Formula; Symmetry; Theory; Second-order elastic constant C11 [GPa]; Second-order elastic constant C12 [GPa]; Second-order elastic constant C13 [GPa]; Second-order elastic constant C33 [GPa]; Second-order elastic constant C44 [GPa]; Second-order elastic constant C14 [GPa]
RbLuSe2; R-3m; r2SCAN+rVV10; 84.2; 21.9; 25.4; 79.4; 29.2; 11.5